[r2SCAN meta-GGA] hexagonal OZn in P6_3mc, wurtzite structure, in shear on (11-22) along [-1-123], other stresses relaxed: d(Zn–O) of the most stretched bond at shear strain γ = 0% = 1.973 Å, d(Zn–O) of the most stretched bond at shear strain γ = 1.4% = 1.973 Å, d(Zn–O) of the most stretched bond at shear strain γ = 3.5% = 1.973 Å, d(Zn–O) of the most stretched bond at shear strain γ = 7% = 1.975 Å, d(Zn–O) of the most stretched bond at shear strain γ = 10.5% = 1.977 Å, d(Zn–O) of the most stretched bond at shear strain γ = 14% = 1.981 Å